gas-phase silylation reaction IrCl3 + SiH2Cl2 → Ir(SiHCl2)Cl2 + HCl / PW6B95-D3(BJ)//ωB97X-D3(BJ) (remark: not checked against measurements; strong spin-orbit coupling is left out) / reaction enthalpy at 298 K -91.9 kJ/mol